Computed values

Calculations on ZnZrO3 (R3c) with rigid-ion Morse (force field) yield a wavenumber of the lowest-lying optical phonon at the Brillouin zone centre (negative if imaginary) of 120.6 cm^-1.
With GGA-PBEsol, we obtain for ordered PbS₀.₅Se₀.₅ (R-3m) a wavenumber of the lowest-lying optical phonon at the Brillouin zone centre (negative if imaginary) of 54.59 cm^-1.
With GGA-PBEsol, we obtain for Sc₅AlN₆ (P4/mmm) a wavenumber of the lowest-lying optical phonon at the Brillouin zone centre (negative if imaginary) of 22.51 cm^-1.
With GGA-PBEsol, we obtain for a nanosheet of WSeTe a wavenumber of the lowest-lying optical phonon at the Brillouin zone centre (negative if imaginary) of 81.31 cm^-1.